First-principles data

Crystal  Space group  Case  Method  Remark  Result
NiSi  Pnma  Rh on Ni's site  r²SCAN  not checked against measurements  relative formation energy of Rh (most stable site = 0) under extreme Ni-rich conditions, at which a native defect forms at no energy cost 0.00 eV; relative formation energy of Rh (most stable site = 0) under extreme Si-rich conditions, at which a native defect forms at no energy cost 0.00 eV; E_f − E_f,min for Rh sites at mid-range chemical potentials 0.00 eV
molybdenum disilicide (MoSi2)  I4/mmm  Rh substitutional on Si (RhSi)  PBEsol  not checked against measurements  relative formation energy of Rh (most stable site = 0) under extreme Mo-rich conditions, at which a native defect forms at no energy cost 0.00 eV; relative formation energy of Rh (most stable site = 0) under extreme Si-rich conditions, at which a native defect forms at no energy cost 6.48 eV; E_f − E_f,min for Rh sites at mid-range chemical potentials 2.17 eV
nickel monoaluminide (NiAl)  Pm-3m  Rh substitutional on Ni (RhNi)  r²SCAN  not checked against measurements  relative formation energy of Rh (most stable site = 0) under extreme Ni-rich conditions, at which a native defect forms at no energy cost 0.00 eV; relative formation energy of Rh (most stable site = 0) under extreme Al-rich conditions, at which a native defect forms at no energy cost 0.00 eV; E_f − E_f,min for Rh sites at mid-range chemical potentials 0.00 eV